First-principles data

Fe2S3 (R-3c), +3% uniaxial strain along [0001]
functional: r²SCAN
remark: doubtful
electronic density of states near the Fermi level (within about 0.2 eV): 0.339 states/eV per atom

tantalum(IV) sulfide, free-standing 2D crystal, +4% biaxial strain in its plane
functional: LDA+SOC
calculated band gap: 0.00 eV

ZnMgO2 (R-3m), +1.2% uniaxial strain along [0001]
functional: r²SCAN
hole eff. mass (directional harmonic avg.): 1.101 m₀

PtCoFe2 (P-6m2), on the lattice of Fe2CoNi
functional: PBEsol
electronic density of states near the Fermi level (within about 0.2 eV): 1.659 states/eV per atom
Fermi velocity averaged over the Fermi surface: 2.410 10⁵ m/s
near-E_F spin polarization: 33.50 %
largest single-site spin moment (m_max): 1.694 μ_B

boron phosphide (P63/mmc), +0.5% uniaxial strain along [1-100]
functional: rev-vdW-DF2
strain-induced change in total energy: 0.455 meV atom⁻¹
uniaxial stress σ (positive in tension): 1.895 GPa

SnTiPb2O6 (Pmm2), +0.75% biaxial strain in the (100) plane
functional: MACE-MPA-0 (machine-learned potential)
mean atomic volume: 13.9 Å³ per atom

Pb2CGe (P3m1)
functional: LDA+SOC
remark: doubtful
Fermi velocity averaged over the Fermi surface: 3.697 10⁵ m/s

SnSSe, sheet, +3% biaxial strain in its plane
functional: PET-OMAD-S (machine-learned potential)
remark: without LO-TO splitting
highest Γ-point phonon frequency: 302 1/cm

Zr2BaPbO6 (P4/mmm)
functional: PBEsol
mean atomic volume: 14.4 Å³ per atom

PZO (Pm-3m), on the lattice of PbTiO3
functional: PBEsol
hole eff. mass (directional harmonic avg.): 0.371 m₀

W2Se3Te (P3m1), +1% biaxial strain in the (0001) plane, other dimensions held
functional: rev-vdW-DF2
hole eff. mass (directional harmonic avg.): 0.989 m₀
strain-induced change in total energy: 2.628 meV atom⁻¹
direction-averaged in-plane stress σ_ip (positive for tension): 1.997 GPa

N-melilite (Y2Si3N4O3)
functional: PBE
formation energy per atom: -2.06 eV atom⁻¹

ZnMg (Pm-3m), at 7.5 GPa
functional: PBEsol
lattice constant a: 3.143 angstrom
ρ: 4.799 g/cm3
average nearest-neighbor distance ⟨d_NN⟩: 2.722 angstrom
d_min(Mg–first shell): 2.722 angstrom
largest Mg–ligand distance in the first coordination shell: 2.722 angstrom
change in cell volume: -10.06 %

TiWO5 (I4mm)
functional: PBE
remark: doubtful
hole eff. mass (directional harmonic avg.): 1.415 m₀

SnSi2O6 (C222), at 7.5 GPa
functional: PBE
mean atomic volume: 15.0 Å³ per atom

MnCr3Se4 (P2/m), +1.2% uniaxial strain along [100]
functional: r²SCAN
magnetic moment per atom: 0.09 μ_B/atom

Co8NbTa3 (R3m), no spin
functional: PBE
mean atomic volume: 12.6 Å³ per atom

delta-MoN (P63mc), -1.5% biaxial strain in the (0001) plane
functional: r²SCAN
lattice constant a: 5.663 angstrom
length of lattice vector c: 5.691 angstrom
ρ: 9.242 g/cm3
average nearest-neighbor distance ⟨d_NN⟩: 2.137 angstrom
d_min(Mo–first shell): 2.120 angstrom
largest Mo–ligand distance in the first coordination shell: 2.216 angstrom
expt.: unstrained MoN (hexagonal, P63mc): a = 5.725, c = 5.608 Å (superstructure cell with doubled axes); unstrained MoN (phase not stated): density 9180 kg/m³, or 9.18 g/cm³

Zn3Cd2MgO6 (R3)
functional: PBE
hole eff. mass (directional harmonic avg.): 0.435 m₀

FeSrBO4 (Ccc2)
functional: PBE+U
largest single-site spin moment (m_max): 4.180 μ_B

AlBAs2 (P-6m2)
functional: PET-OMAD-S (machine-learned potential)
remark: doubtful: it includes the strain energy of another functional's geometry
formation energy per atom: 0.69 eV atom⁻¹

Sc3PrB4O12 (R32)
functional: PBEsol
formation energy per atom: -3.10 eV atom⁻¹

SnSi3CGe3 (Pmm2), -3.6% biaxial strain in the (001) plane
functional: r²SCAN
electronic density of states near the Fermi level (within about 0.2 eV): 0.125 states/eV per atom
direction-averaged in-plane stress σ_ip (positive for tension): -6.600 GPa

NiPtPdMn (Pmmm), at 8 GPa
functional: PBE
magnetic moment per atom: 1.18 μ_B/atom